Simulation summary

Compound	Symmetry	System	Functional	Remark	Result
Zr₅Mo	C2/m	-	r2SCAN+D3(BJ)-ATM	-	density of states within about 0.2 eV of the Fermi level 1.210 states/eV per atom
C₂Si₃	Imm2	-	HSE06	-	density of states within about 0.2 eV of the Fermi level 0.244 states/eV per atom
BaCd₃Te₄	P4/mmm	-	r2SCAN	-	density of states within about 0.2 eV of the Fermi level 0.401 states/eV per atom
Mo2Si3C5	R3m	+2% biaxial strain in the (0001) plane, other dimensions held	r2SCAN	-	density of states within about 0.2 eV of the Fermi level 0.357 states/eV per atom; energy relative to the unstrained cell 14.31 meV/atom; mean in-plane stress, positive in tension 9.733 GPa
BaSrPd2As2	P-3m1	-	SCAN+rVV10	-	density of states within about 0.2 eV of the Fermi level 0.634 states/eV per atom
AlB₃Sb₃As	Pm	-	PBEsol	-	density of states within about 0.2 eV of the Fermi level 0.107 states/eV per atom
half-Heusler ErPtBi	-	-1% biaxial strain in the (001) plane	r2SCAN	doubtful: the differences between the cells may be largely numerical noise or rounding	density of states within about 0.2 eV of the Fermi level 2.251 states/eV per atom; mean Fermi velocity 0.358 10⁵ m/s; spin polarisation near the Fermi level -96.43 %
B2 RuAl	-	+1.5% biaxial strain in the (110) plane	PBEsol	-	density of states within about 0.2 eV of the Fermi level 0.801 states/eV per atom; mean Fermi velocity 5.526 10⁵ m/s; energy relative to the unstrained cell 7.604 meV/atom; mean in-plane stress, positive in tension 5.960 GPa
VFe₃	Pm3̄m	+1% uniaxial strain along [111], other dimensions held	r2SCAN	doubtful	density of states within about 0.2 eV of the Fermi level 0.877 states/eV per atom; mean Fermi velocity 2.281 10⁵ m/s; spin polarisation near the Fermi level -93.11 %; largest spin moment on one atom 2.424 μB; energy relative to the unstrained cell -1.070 meV/atom; uniaxial stress, positive in tension -1.742 GPa
Zr₂PdNiZn₂In₂	P4̄m2	-	r2SCAN+rVV10	-	density of states within about 0.2 eV of the Fermi level 0.352 states/eV per atom
Sr2Ir2AlSi	P4mm	-1.5% biaxial strain in the (001) plane	HSE12	-	density of states within about 0.2 eV of the Fermi level 0.487 states/eV per atom
Sc4PSb3	Cmmm	-	PBEsol	-	density of states within about 0.2 eV of the Fermi level 0.200 states/eV per atom; shear modulus (Hill average) 41.59 GPa; Young's modulus (Hill average) 106.1 GPa; Poisson's ratio (Hill average) 0.276; longitudinal speed of sound in a polycrystal 5.057 km/s; transverse speed of sound in a polycrystal 2.814 km/s